Computed values

r2SCAN gives Ba₃Lu₄O₉ (space group R32, no. 155) a position of the strongest Raman peak of 158 cm-1, a percent area of the most intense Raman band of 14, a scattering efficiency of the strongest Raman line of 38 ×10⁻⁹ per cm per sr, a total Raman efficiency S_tot of 260 ×10⁻⁹ per cm per sr and a mean optical dielectric constant of 4.02.

r2SCAN gives BeS (space group R3m) a position of the strongest Raman peak of 564 cm-1, a percent area of the most intense Raman band of 51, a scattering efficiency of the strongest Raman line of 57 ×10⁻⁹ per cm per sr, a total Raman efficiency S_tot of 110 ×10⁻⁹ per cm per sr and a mean optical dielectric constant of 4.94.

r2SCAN gives LaSeF (space group P6₃/mmc, no. 194) a position of the strongest Raman peak of 78 cm-1, a percent area of the most intense Raman band of 94, a scattering efficiency of the strongest Raman line of 560 ×10⁻⁹ per cm per sr, a total Raman efficiency S_tot of 600 ×10⁻⁹ per cm per sr and a mean optical dielectric constant of 5.78.

r2SCAN gives Zn4Be3Si3O12S (space group P-43n) a position of the strongest Raman peak of 887 cm-1, a percent area of the most intense Raman band of 40, a scattering efficiency of the strongest Raman line of 21 ×10⁻⁹ per cm per sr, a total Raman efficiency S_tot of 54 ×10⁻⁹ per cm per sr and a mean optical dielectric constant of 3.07.